First-principles data

Q: What does MACE-MPA-0 (machine-learned potential) give for a neutral copper monovacancy (V_Cu) (next to 3 Al and 6 Ce) in CeCuAl (space group #189) (27-atom cell, from the pure elements)?
A: The energy of formation is 0.80 eV.

Q: What does optB88-vdW give for neutral hydrogen in an interstitial position (H_i) in γ-PbGe4O9 (28-atom cell, from the pure elements) (remark: doubtful: it includes the strain energy of another functional's geometry)?
A: The energy of formation is 1.27 eV.

Q: What does r²SCAN+D3(BJ)+SOC give for a neutral silver monovacancy (V_Ag) (13-fold site) in MgLa3Ag4 (space group #123) (32-atom cell, from the pure elements) (remark: doubtful: it includes the strain energy of another functional's geometry)?
A: The energy of formation is 1.02 eV.

Task: estimate the hybrid DFT (HSE06) result for a neutral S vacancy (site 2 of 4) in Ag2AlAsS4 (space group P1) (32-atom cell, from the pure elements) (remark: doubtful: it includes the strain energy of another functional's geometry).
Answer: energy of formation 1.63 eV

Task: estimate the DFT (r2SCAN) result for a neutral antimony self-interstitial (Sb_i) in ScSb (space group #194) (32-atom cell, Sb-rich).
Answer: energy of formation 2.71 eV

Task: estimate the WC result for a neutral bismuth monovacancy (V_Bi) (next to 5 O) in AgBi2O3F (space group #11) (28-atom cell, from the pure elements) (remark: doubtful: it includes the strain energy of another functional's geometry).
Answer: energy of formation 6.22 eV

Task: estimate the DFT (r2SCAN) result for a neutral silver monovacancy (V_Ag) in La2AgSi (space group #11) (32-atom cell, from the pure elements).
Answer: energy of formation 0.81 eV

Q: What does hybrid DFT (HSE06) give for a neutral lattice vacancy (V_Ir) (site 2 of 2) in Ir (space group #12) (27-atom cell, from the pure elements) (remark: doubtful: it includes the strain energy of another functional's geometry)?
A: The energy of formation is 2.02 eV.

Task: estimate the DFT (r2SCAN) result for a neutral silicon-on-gallium antisite (Si_Ga) (4-fold site) in BaGa3Si (space group #107) (45-atom cell, from the pure elements).
Answer: energy of formation 0.71 eV

Task: estimate the r²SCAN+rVV10 result for a neutral carbon monovacancy (V_C) in CrHfCN (space group #8) (32-atom cell, from the pure elements) (remark: doubtful: it includes the strain energy of another functional's geometry).
Answer: energy of formation 1.81 eV

Task: estimate the DFT (LDA) result for a neutral arsenic monovacancy (V_As) in AlB2P2As (space group #36) (72-atom cell, from the pure elements) (remark: doubtful: it includes the strain energy of another functional's geometry).
Answer: energy of formation 3.16 eV

Q: What does DFT-PBEsol give for a neutral silver monovacancy (V_Ag) in AgSn2GeAs4 (space group #121) (32-atom cell, from the pure elements)?
A: The energy of formation is -0.15 eV.

Task: estimate the TM result for a neutral nitrogen self-interstitial (N_i) in HfNb2VN4 (space group #156) (32-atom cell, from the pure elements) (remark: doubtful: it includes the strain energy of another functional's geometry).
Answer: energy of formation 4.25 eV

Q: What does hybrid DFT (HSE06) give for a neutral antimony-on-aluminum antisite (Sb_Al) (next to 3 As and 1 Sb) in Ga5Al2As4Sb3 (space group #1) (42-atom cell, from the pure elements) (remark: doubtful: it includes the strain energy of another functional's geometry)?
A: The energy of formation is 2.37 eV.

Q: What does DFT (r2SCAN) give for neutral lithium in an interstitial position (Li_i) in Ge2Si (space group #4) (24-atom cell, Si-rich)?
A: The energy of formation is 0.58 eV.

Q: What does DFT (r2SCAN) give for neutral hydrogen in an interstitial position (H_i) in ZrRh5P (space group #123) (28-atom cell, from the pure elements)?
A: The energy of formation is -0.21 eV.